Calculated properties

We ran r²SCAN+rVV10 on a N1 P3 Sr6(213̄4) slab [R3̄, No. 148] and found that its E_surf is 0.73 J/m².

We ran the study of adsorption in HSE06 (starting from r²SCAN's structures) on the (100) surface of Ga4AsP3 [P-43m] and found that its hydrogen adsorption energy calculated with the HSE06 hybrid functional is 0.03 eV.

When WMoS4 [Pnma] is calculated with r²SCAN+rVV10, the crystal density is 6.24 g/cm3, the energy relative to competing phases is -2 meV per atom and the energy of cohesion is 5.39 eV atom⁻¹.

When Ca1 Cs2 Pt2 [Ibam, No. 72] is calculated with HSE06, the theoretical bandgap is 1.91 eV.